Calculated properties

Formula & Symmetry & Theory & Remark & ΔH_mix relative to CaAs₂ (P21/m) and CaP₂ (P21/m) [meV/atom] \\
\hline
ordered CaAs₀.₂₅P₁.₇₅ & Cm & HSE & doubtful: it includes the strain energy of another functional's geometry & 18.76 \\